DFT results

| Compound | Symmetry | Functional | Remark | Formation energy [eV per atom] |
|---|---|---|---|---|
| rhombohedral Al5N2As2Sb | R3m | r2SCAN meta-GGA | - | -0.42 |
| rhombohedral Nb2Co3Ir | R-3m | DFT-LDA | doubtful: it includes the strain energy of another functional's geometry | -0.30 |
| monoclinic Y3ScBi4O12 | Pm | GGA-PBEsol | - | -2.31 |
| cubic Na3SF | Pm-3m | WC | - | -1.68 |
| rhombohedral BaCa6 | R-3 | r2SCAN meta-GGA | - | 0.03 |
| tetragonal Sc2OsPd | P4/mmm | r2SCAN meta-GGA | - | -0.79 |
| cubic Ba2GaNbO6 | Fm-3m | HSE06 hybrid DFT | - | -2.81 |
| triclinic NbPtAg3Pd | P1 | DFT-LDA | doubtful: it includes the strain energy of another functional's geometry | -0.08 |
| NiFe3 | R-3m | GGA-PBEsol | - | 0.03 |
| cubic Sr2NCl | Fd-3m | vdW-DF-cx | doubtful: it includes the strain energy of another functional's geometry | -1.84 |
| tetragonal Rb3MnO4 | I-42m | HSE06 hybrid DFT | - | -1.53 |
| orthorhombic Sc3Ge4 | Cmcm | r2SCAN meta-GGA | - | -0.75 |